Ba2Cu2ThTe5 (C2/m, no. 12) by r2SCAN+rVV10 -> net spin moment 0.00 μB per atom